Simulation summary

At the HSE06 level, interstitial O near the interface of monoclinic HfO2(001) on amorphous SiO2 (5.5 Å into the amorphous SiO2 from interface 1, bonded to 1 O at charge +2, bonded to 2 Si at charge -2) (remark: one site in one model; a metastable level; includes a wider rearrangement of the stack; the defect moves or rebonds away from this site; its depth differs with its charge; this method missed its lab check) shows a height of the +2/+1 charge-state transition level above the valence band maximum of monoclinic HfO2 of 2.52 eV, a thermodynamic transition level (+2/+1) below the monoclinic HfO2 CBM of 3.16 eV, an E(+2/+1) − EV, with EV of amorphous SiO2 of 3.07 eV, a separation between the amorphous SiO2 conduction-band edge and the +2/+1 trap level, EC − Et of 4.41 eV, a height of the 0/-1 charge-state transition level above the valence band maximum of monoclinic HfO2 of 3.43 eV and a thermodynamic transition level (0/-1) below the monoclinic HfO2 CBM of 2.25 eV.